Calculated properties

We ran r2SCAN+rVV10 on the band of the rock of CH2 bonded to C and Ru (mixed with the rock of CH3 bonded to C; twist of CH2 bonded to C and Ru; the lower in wavenumber of 2 such; one mode per cell) at the reacting site after the step Ru(dmbd)(CO)3 → Ru(dmbd)(CO)2* + CO* (dmbd = 2,3-dimethylbutadiene) on pristine W(110) (in-plane cell area of 1.1 nm²) (remark: such values missed their lab check in r2SCAN+rVV10; the product may have lower forms) and found that its ν̃_harm is 993 cm-1 and its vibrational wavenumber in the harmonic approximation with hydrogen exchanged for deuterium is 763 cm-1. We ran HSE on Be on Cd's site in zinc-blende CdS in F-43m and found that its closest beryllium–sulfur distance, charge state +2 is 2.10 Å and its Be off-site displacement, q = +2 is 0.38 Å. When migration of the F interstitial in molybdenum mononitride (MoN) in Pnma (at the highest saddle for in-plane diffusion in (100), F coordinated by 2 Mo and 4 N, host N displaced off lattice sites) is calculated with r²SCAN, the QTAIM atomic charge q(F) is -0.74 e and the volume of the F atom's Bader basin is 7.1 Å3. When a Si-on-As substitution next to an O-on-As substitution in ZB gallium arsenide (charge -1, spin 1/2, about C1 symmetry, nucleus: As with 4 Ga at 2.44 to 2.47 Å, 2.47 Å from the atom with the most spin) is calculated with PBEsol on HSE06 geometries (remark: this charge is never the stable one), the ∫(ρ↑ − ρ↓) dV over the atom's Voronoi cell is 0.047 electrons. When fluorine substituting for oxygen in amorphous indium gallium zinc oxide (In:Ga:Zn = 4:2:3) (site: O, original bonds: O–In 2.07 Å, O–In 2.10 Å, O–In 2.17 Å) is calculated with DD-PBE0 (remark: a learned potential made the glass; not checked against measurements; one site in one model), the Fermi level, counted upwards from the conduction band minimum, at which the ion takes two electrons and parts into a neutral O vacancy and a distant ion (charge +1) is 0.30 eV. We ran DD-PBE0 on HSE06 geometries on Al on Hf's site next to Ta on Hf's site in monoclinic HfO2 in P21/c (charge +1, spin 1/2, about C1 symmetry, nucleus: O with 1 Al at 2.08 Å and 2 Hf at 2.28 to 2.31 Å, with the most spin) (remark: a lower, rearranged state exists) and found that its ¹⁷O hyperfine coupling (Axx + Ayy + Azz)/3 is -48.0 MHz, its anisotropic ¹⁷O hyperfine coupling constant b (A∥ = a + 2b) is -126 MHz, its ¹⁷O quadrupolar coupling constant CQ is -14.0 MHz and its ∫(ρ↑ − ρ↓) dV over the atom's Voronoi cell is 0.858 electrons. We ran r2SCAN+rVV10//rev-vdW-DF2 on *SiH3SiH2 → *SiH3 + *SiH2 on the Si-terminated (110) facet of Mo5Si3 (remark: the same calculation in rev-vdW-DF2 missed its lab check) and found that its reaction barrier measured from the adsorbed reactant is 0.38 eV. When Zn on Al's site near the interface of amorphous Al2O3 on amorphous In3GaZn2O8 (5.2 Å into the amorphous Al2O3 from interface 1, at a site bonded to 5 O, Fermi level at the VBM of amorphous In3GaZn2O8, against hcp Zn and fcc Al) is calculated with HISS (remark: one site in one model; a hybrid's energy for a metal is a doubtful reference; not checked against measurements), the formation energy for a defect charge of 0 is 6.71 eV and the formation energy for a defect charge of -1 is 7.84 eV.